First-principles data

a-InGaZnO4 (low density, 4.75 g/cc), O atom (neighbours Zn at 1.91 Å (which has 3 O), In at 2.10 Å (5 O), In at 2.10 Å (4 O); 2.87 Å from the defect) at an O vacancy (charge 0; the missing O was bonded to 2 In, 1 Ga and 1 Zn; nearest metals Zn at 1.8 Å, Ga at 1.9 Å, In at 2.6 Å, In at 2.6 Å and Ga at 3.3 Å); r2SCAN ΔSCF (remark: not checked against measurements; a learned potential made the glass); O 1s BE shift vs. mean O BE of the defect-free film 0.17 eV